Calculated properties

ωB97M-V//r2SCAN+rVV10 gives the reaction [C4H9S]* + Hf(NMe2)4 → NMe2* + [C4H9S]Hf(NMe2)3 (Hf(NMe2)4 = tetrakis(dimethylamido)hafnium) at a full inhibitor layer of butanethiol (bound by BuSH → C4H9S* + H*; 0.8 per nm²) on bare amorphous HfO2 (1.19 nm² cell) (remark: not checked against measurements; one patch of a glass that a learned potential made) an energy of the separated products relative to the separated reactants of 0.18 eV.